- Ta2NbPtS8 (space group Pmm2, orthorhombic): r²SCAN+rVV10 V/N 20 Å3/atom
- Mg3ZnSi2 (space group Pn-3m): HISS density of states within about 0.4 eV of the Fermi energy 0.089 states/eV per atom, isotropic shear modulus μ (Hill approximation) 46.69 GPa, Young's modulus (Voigt–Reuss–Hill average) 112.1 GPa, highest Γ-point phonon frequency of the simulation cell 345.8 1/cm, mixing enthalpy with respect to Fm-3m Mg2Si and Fm-3m Zn2Si 21.86 meV per atom, Poisson's ratio νH in the Hill approximation 0.200